Calculated properties

VCuSi (Pnma) | DFT-r2SCAN | crystal density 6.23 g/cc | decomposition energy (negative if stable) 59 meV/atom | E_coh per atom 4.73 eV per atom | density of states at the Fermi level 0.29 per eV per atom
RuO3 (Imma) | r²SCAN+rVV10 | crystal density 4.72 g/cc | E_coh per atom 4.68 eV per atom
Fr2Te (Fm-3m) | DFT-r2SCAN | crystal density 5.03 g/cc | decomposition energy (negative if stable) -160 meV/atom
BaHg2(AsO4)2 (#148) | DFT-r2SCAN | crystal density 7.37 g/cc | decomposition energy (negative if stable) 30 meV/atom | E_coh per atom 3.86 eV per atom